half-Heusler ZrCoSb [F-43m], (110) surface, 8.6 Å film
functional: r2SCAN
surface energy: 1.85 J/m2

ordered Hg0.5Zn0.5Te [P63mc, hexagonal], neutral Hg-on-Zn antisite (Hg_Zn), relative to the pure elements, supercell of 32 atoms
functional: PBEsol
formation energy: 0.48 eV

RuCuAl2 [Cmme], (110) surface, 8.6 Å film
functional: r2SCAN
theoretical band gap: 0.00 eV

ZrTi2N3 [C2/m, monoclinic]
functional: PET-OMat-S (machine-learned potential)
volume: 10.5 Å³/atom

tin (Sn) [Ia-3, cubic], (1 1 0) facet, 8.4 Å film with H-terminated surfaces
functional: PBEsol
ionization energy: 4.47 eV

ordered Cd0.5Hg0.5Te [Cm, monoclinic]
functional: vdW-DF-C09
volume: 34.0 Å³/atom

rock-salt zirconium nitride, (0 0 1) facet, slab thickness = 6.8 Å
functional: optB88-vdW
work function: 2.27 eV
experiment: ZrN (Fm-3m): work function = 3.9 eV

NbPbS2 [P63/mmc, hexagonal], S-site Se (Se_S), x_Se = 6.25%
functional: r2SCAN
lattice constant a: 3.390 Å
lattice constant c: 17.90 Å
mean distance from the doped site to its 3 nearest neighbours: 2.594 Å
change in volume per atom: 1.073 %